Calculated properties

zinc cobalt selenide (ZnCoSe$_{2}$) (R3m, rhombohedral)
functional: r2SCAN
volume: 22.0 Å³ per atom

Cs2RuH6Te (P-3m1)
functional: r2SCAN
magnetic moment: 0.00 μB per atom

scandium gold germanide (ScAuGe) (F$\bar{4}$3m, cubic)
functional: HSE06
calculated least direct gap: 1.26 eV

Li5Ga2Al3S10 (C2)
functional: PBE
formation energy: -1.19 eV per atom

pyrite platinum diphosphide
functional: r2SCAN
formation energy: -0.79 eV per atom

TiW$_{2}$Cu$_{2}$ intermetallic (P4/nmm, tetragonal)
functional: PBE
formation energy: -0.06 eV per atom

ZnFeF4 (Cmmm)
functional: r2SCAN+U
formation energy: -2.56 eV per atom

sodium terbium oxide (NaTbO$_{2}$) (I4$_{1}$/amd, tetragonal)
functional: HSE06
formation energy: -2.86 eV per atom